Ca-Ni-Au compound Ca3NiAu (#12)
functional: r2SCAN
closest Ni–Ni contact distance: 2.34 Å
shortest Ca–Ni bond length: 2.72 Å
shortest Ca–Au bond length: 3.03 Å

CsCdAuSe2 (cesium cadmium gold selenide) (#67)
functional: r²SCAN+rVV10
shortest Au–Se bond length: 2.43 Å
shortest Cd–Se bond length: 2.70 Å
shortest Cs–Se bond length: 3.67 Å

C22H18CuN2O18Yb2 (P-1)
functional: r²SCAN+rVV10
shortest Yb–O bond length: 2.22 Å

Sc-Ru-Zn compound ScRuZn4 (#216)
functional: r2SCAN
closest Zn–Zn contact distance: 2.46 Å
shortest Ru–Zn bond length: 2.90 Å
shortest Sc–Zn bond length: 2.91 Å

SbI3Br2Cl6 (#2)
functional: r²SCAN+rVV10
shortest Sb–Cl bond length: 2.36 Å
shortest I–Br bond length: 2.51 Å
closest I–I contact distance: 2.92 Å

HfCrSb4 (hafnium chromium antimonide) (#8)
functional: r2SCAN
shortest Cr–Sb bond length: 2.78 Å
shortest Hf–Sb bond length: 2.96 Å

CuCrTiS4 (copper chromium titanium sulfide) (#3)
functional: r2SCAN
shortest Cu–S bond length: 2.34 Å
shortest Ti–S bond length: 2.38 Å
shortest Cr–S bond length: 2.40 Å

Fe4Sr2GeP3 (#38)
functional: r2SCAN
shortest Fe–P bond length: 2.28 Å
shortest Fe–Ge bond length: 2.42 Å
shortest Sr–P bond length: 3.18 Å
shortest Sr–Ge bond length: 3.20 Å

CsKCeS3 (cesium potassium cerium sulfide) (#15)
functional: r²SCAN+rVV10
shortest Ce–S bond length: 2.53 Å
shortest K–S bond length: 3.04 Å
shortest Cs–S bond length: 3.70 Å

C2H3KN10O3 (#14)
functional: r²SCAN+rVV10
shortest O–H bond length: 0.97 Å
shortest N–H bond length: 1.07 Å
shortest O–N bond length: 1.24 Å
closest N–N contact distance: 1.28 Å
shortest C–N bond length: 1.33 Å
shortest K–O bond length: 2.74 Å

C5HN9O4 (#14)
functional: r²SCAN+rVV10
shortest H–N bond length: 1.05 Å
closest N–N contact distance: 1.11 Å
shortest O–N bond length: 1.22 Å
shortest C–N bond length: 1.33 Å

MnFe5Co6 (Immm)
functional: r2SCAN
shortest Fe–Co bond length: 2.45 Å
shortest Mn–Co bond length: 2.48 Å

Nb6OsPt (Pm-3)
functional: r2SCAN
closest Nb–Nb contact distance: 2.55 Å
shortest Nb–Os bond length: 2.88 Å
shortest Nb–Pt bond length: 2.89 Å

Sr2InZrS5 (strontium indium zirconium sulfide) (#36)
functional: r2SCAN
shortest In–S bond length: 2.40 Å
shortest Zr–S bond length: 2.61 Å
shortest Sr–S bond length: 2.94 Å

Na3DyEr2S6 (sodium dysprosium erbium sulfide) (#12)
functional: r2SCAN
shortest Er–S bond length: 2.72 Å
shortest Dy–S bond length: 2.74 Å
shortest Na–S bond length: 2.89 Å

Sr-Ni-In compound SrNiIn4 (#63)
functional: r2SCAN
shortest Ni–In bond length: 2.55 Å
closest In–In contact distance: 2.92 Å
shortest Sr–In bond length: 3.36 Å